r²SCAN+rVV10 with HSE06 band edges run on ZrN(100)/GeSe monolayer contact (remark: this method failed a lab check: a barrier's change between two contacts, against spectra) finished: n-type barrier height = 0.199 eV, p-type barrier height = 1.67 eV
r²SCAN+rVV10 with HSE06 band edges run on P6₃/mmc Zn(0001)/Pnma Sb₂Se₃(100) interface (remark: this method failed a lab check: a barrier's change between two metals on one substrate) finished: n-type barrier height = 0.0864 eV, p-type barrier height = 1.25 eV